{"compound": "hexagonal YRh₃", "space_group": "P6₃/mmc", "method": "r2SCAN+rVV10", "formation energy [eV/atom]": -0.58}
{"compound": "antimonselite (Sb₂Se₃)", "system": "start: r²SCAN", "method": "GW (G0W0@r2SCAN)", "calculated band gap [eV]": 1.46, "expt.": "band gap 1.2 eV (orthorhombic, 0 K, approximate)"}
{"compound": "orthorhombic La₂MoN₃", "space_group": "Immm", "system": "(001) surface plane", "method": "r2SCAN", "surface energy [J/m2]": 0.95}
{"compound": "rhombohedral V₅Al₂C₃", "space_group": "R-3m", "system": "Fᵢ", "method": "r2SCAN", "binding energy of one added F atom [eV]": 1.86, "volume that one added F atom takes up [Å³]": 7.8, "change of the cell's net moment with one F atom added [μB]": 0.00}
{"compound": "ZrTa3N6", "space_group": "Pmc21", "method": "r2SCAN", "bulk modulus [GPa]": 328}
{"compound": "orthorhombic Sr₂BeO₃", "space_group": "Cmce", "method": "r2SCAN", "net magnetic moment [μB/atom]": 0.00}
{"compound": "Cu2GaSe3", "space_group": "Cc", "method": "r2SCAN+rVV10", "elongation of the equilibrium shape": 1.04, "flatness of the equilibrium shape": 1.011, "share of the equilibrium shape on its main form of face [%]": 27, "mean surface energy of the equilibrium shape [J/m²]": 0.64, "formation energy of a 5 nm particle [eV per atom]": -0.341}
{"compound": "trigonal Sc₃PtCu₂", "space_group": "P-3m1", "method": "r2SCAN", "spin polarisation of the current, negative for the minority spin [%]": 0.00, "lowest plasma frequency of any direction [eV]": 4.24, "highest plasma frequency of any direction [eV]": 4.29, "resistivity times mean free path [10⁻¹⁶ Ω m²]": 13.6, "resistivity times mean free path, along the best axis [10⁻¹⁶ Ω m²]": 13.5, "resistivity times mean free path, along the worst axis [10⁻¹⁶ Ω m²]": 13.8}
{"compound": "tetragonal Nd₂PdSb₄", "space_group": "P-4m2", "method": "r2SCAN+rVV10", "bulk modulus [GPa]": 72}
{"compound": "ScIn3S6", "space_group": "R3", "method": "the study of doping limits (r2SCAN, against HSE06's band edges)", "n-type doping limit below the conduction-band bottom [eV]": -0.17, "p-type doping limit above the valence-band top [eV]": 0.80, "lower doping limit [eV]": -0.17}
{"compound": "monoclinic Zn₂InPN₄", "space_group": "Pc", "method": "r2SCAN+rVV10", "remark": "no self-trapped carrier was found", "hole self-trapping energy [eV]": 0.00}
{"compound": "orthorhombic MgB₇", "space_group": "Imma", "system": "Clᵢ", "method": "a hydrogen-like model (on r2SCAN's band mass)", "remark": "a hydrogen-like estimate", "defect's donor level, below the conduction-band bottom [eV]": 0.01, "defect's deepest level, from the nearer band edge [eV]": 0.01}
{"compound": "orthorhombic MnCoSi", "space_group": "Pnma", "method": "r2SCAN, from the Fermi surface", "mean plasma frequency [eV]": 3.00}
{"compound": "Zr5Co4Ni", "space_group": "P4/mmm", "method": "r2SCAN", "shear modulus [GPa]": 57, "Young's modulus [GPa]": 149}
{"compound": "tetragonal Sc₄TaN₅", "space_group": "I4/m", "method": "r2SCAN", "net magnetic moment [μB/atom]": 0.00}
{"compound": "monoclinic Ti₂TaC₂", "space_group": "C2/c", "method": "LDA", "volume [Å³/atom]": 11.9}
{"compound": "tetragonal La₂TaNbO₈", "space_group": "I-4m2", "system": "spin-paired calculation", "method": "HSE06", "volume [Å³/atom]": 16.5}
{"compound": "tetragonal Ga₂GeTe", "space_group": "I-42d", "method": "r2SCAN", "electronic permittivity by r2SCAN": 14.06}
{"compound": "triclinic Pd₇Au₄Cd", "space_group": "P-1", "system": "(001) surface plane", "method": "RPBE", "work function [eV]": 5.04}
{"compound": "monoclinic ZrGeTe₃", "space_group": "C2/m", "method": "r2SCAN+rVV10", "volume [Å³/atom]": 31.0}
{"compound": "orthorhombic ScGa", "space_group": "Cmcm", "method": "r2SCAN+rVV10", "remark": "the magnetic order is undecided", "largest atomic moment [μB]": 0.10, "magnetisation [T]": 0.06, "size of the spin polarisation at Fermi level [%]": 23, "lead of parallel spins over the best other order [meV per magnetic atom]": 2}
{"compound": "spinel ZnAl₂Se₄", "method": "r2SCAN+rVV10", "formation energy [eV/atom]": -0.95}
{"compound": "orthorhombic TiTe₅", "space_group": "Cmcm", "method": "r2SCAN+D4", "net magnetic moment [μB/atom]": 0.00}
{"compound": "FeIn24As7Te24", "space_group": "Cm", "method": "r2SCAN+rVV10", "formation energy [eV/atom]": -0.33}
{"compound": "cubic Sc₃SbO", "space_group": "Pm-3m", "method": "r2SCAN+rVV10", "bulk modulus [GPa]": 112}
{"compound": "cubic Fe₃Ir", "space_group": "Fm-3m", "system": "(331) surface plane", "method": "r2SCAN", "work function [eV]": 4.50}
{"compound": "KMgBO3", "space_group": "P213", "method": "HSE06", "calculated band gap [eV]": 6.23}
{"compound": "orthorhombic PrCoAl₄", "space_group": "Pmma", "method": "r2SCAN, from the Fermi surface", "mean plasma frequency [eV]": 1.93}
{"compound": "CuGa3As2Se2", "space_group": "P-4m2", "method": "r2SCAN", "electronic permittivity by r2SCAN": 11.43}
{"compound": "Hg2SeS", "space_group": "P-4m2", "method": "r2SCAN", "density [g/cm³]": 7.66, "energy above competing phases [meV/atom]": 23, "cohesive energy [eV/atom]": 1.83, "states at Fermi level [per eV per atom]": 0.01}
{"compound": "La3Ni4Si4", "space_group": "Immm", "method": "r2SCAN", "remark": "−2.35 eV on another face", "adsorption energy of O by r2SCAN [eV]": -2.084}
{"compound": "monoclinic Ti₅NbC₃", "space_group": "C2/m", "system": "(001) surface plane", "method": "r2SCAN", "work function [eV]": 4.37}